DFT results

Pt2Se3Te [P2/m], neutral Se vacancy (site 3 of 3), 24-atom cell, from the pure elements; PET-OMat-S (machine-learned potential) (remark: doubtful: it includes the strain energy of another functional's geometry); defect formation energy 1.77 eV
Sr2Mg4InGe3 [P-4m2, tetragonal], neutral antisite germanium on the magnesium sublattice (site 2 of 3), 30-atom cell, from the pure elements; DFT-PBEsol; defect formation energy 0.98 eV
LaNiO6At [P312, trigonal], neutral fluorine at an interstitial site, 27-atom cell, from the pure elements; r2SCAN+rVV10; defect formation energy -1.91 eV
NaBaHgSb [F-43m, cubic], neutral barium vacancy, 32-atom cell, from the pure elements; r2SCAN+rVV10 (remark: doubtful: it includes the strain energy of another functional's geometry); defect formation energy 3.52 eV
Hf3PtSe8 [C2/m, monoclinic], neutral hydrogen at an interstitial site, 36-atom cell, from the pure elements; MACE-MPA-0+D3(BJ) (machine-learned potential); defect formation energy 0.36 eV
YAgAl [P-6m2, hexagonal], neutral antisite yttrium on the silver sublattice, 36-atom cell, from the pure elements; r2SCAN+SOC (remark: doubtful: it includes the strain energy of another functional's geometry); defect formation energy 1.66 eV
InGa5P6 [P-4m2, tetragonal], neutral antisite indium on the phosphorus sublattice (site 1 of 3), 24-atom cell, from the pure elements; DFT-PBEsol; defect formation energy 2.85 eV
ordered Hg0.4Zn0.6Se0.8Te0.2 [R3m, rhombohedral], neutral zinc vacancy (next to 4 Se), 40-atom cell, from the pure elements; DFT (LDA) (remark: doubtful: it includes the strain energy of another functional's geometry); defect formation energy 3.03 eV
AgCu8Se6 [R-3, rhombohedral], neutral native copper interstitial, 30-atom cell, from the pure elements; rMS-RPBEl (remark: doubtful: it includes the strain energy of another functional's geometry); defect formation energy 0.44 eV
Ba2ScP2 [C2/c], neutral P vacancy, 30-atom cell, from the pure elements; DFT-PBEsol; defect formation energy 3.81 eV
BaSb2P [C2/m, monoclinic], neutral barium vacancy, 32-atom cell, from the pure elements; DFT (r2SCAN); defect formation energy 4.32 eV
Sc3CoAg2 [Cmmm, orthorhombic], neutral scandium vacancy (14-fold site), 36-atom cell, from the pure elements; PET-OMat-S (machine-learned potential); defect formation energy 1.19 eV
Zr2TiMoC4 [C2/m, monoclinic], neutral titanium vacancy, 32-atom cell, from the pure elements; DFT-PBEsol; defect formation energy 7.16 eV
ordered Sn0.4375Ge0.5625 [P1, triclinic], neutral antisite germanium on the tin sublattice (site 4 of 7), 32-atom cell, Sn-rich; hybrid DFT (HSE06) (remark: doubtful: it includes the strain energy of another functional's geometry); defect formation energy -0.16 eV
ordered Cd0.5Zn0.5Se0.875Te0.125 [P3m1, trigonal], neutral selenium vacancy (site 6 of 7), 48-atom cell, from the pure elements; DFT (r2SCAN); defect formation energy 3.71 eV
MgPb2SSe2 [P3m1, trigonal], neutral antisite lead on the sulfur sublattice, 24-atom cell, from the pure elements; r2SCAN+rVV10 (remark: doubtful: it includes the strain energy of another functional's geometry); defect formation energy 3.94 eV
Sr3La3Si4 [C2, monoclinic], neutral antisite strontium on the lanthanum sublattice (site 1 of 2), 30-atom cell, from the pure elements; DFT-PBEsol; defect formation energy 0.67 eV
orthorhombic BaPbO3, neutral antisite lead on the barium sublattice, 30-atom cell, from the pure elements; hybrid DFT (HSE06) (remark: doubtful: it includes the strain energy of another functional's geometry); defect formation energy 4.41 eV
SrSn2Se3 [P-3m1, trigonal], neutral selenium vacancy (next to 6 Sn), 24-atom cell, from the pure elements; MACE-MPA-0 (machine-learned potential); defect formation energy 2.05 eV
Rh6PtGa [C2/m, monoclinic], neutral antisite platinum on the rhodium sublattice (next to 3 Ga, 1 Pt and 8 Rh), 32-atom cell, from the pure elements; r2SCAN+D3(BJ)-ATM; defect formation energy -0.04 eV
Hf2FeIr2CoGa2 [P-4m2], neutral Fe-on-Co antisite, 32-atom cell, from the pure elements; MACE-MPA-0 (machine-learned potential); defect formation energy 0.36 eV
CuGaSi2O6 [R3], neutral Ga-on-Si antisite (site 2 of 2), 40-atom cell, from the pure elements; LAK (remark: doubtful: it includes the strain energy of another functional's geometry); defect formation energy 1.61 eV
In4Al3P3As4 [P1, triclinic], neutral antisite arsenic on the indium sublattice (site 2 of 4), 42-atom cell, from the pure elements; r2SCAN+SOC (remark: doubtful: it includes the strain energy of another functional's geometry); defect formation energy 1.93 eV
Ir3Pt [P4/mmm, tetragonal], neutral iridium vacancy (next to 12 Ir), 48-atom cell, Ir-rich; rev-vdW-DF2 (remark: doubtful: it includes the strain energy of another functional's geometry); defect formation energy 1.90 eV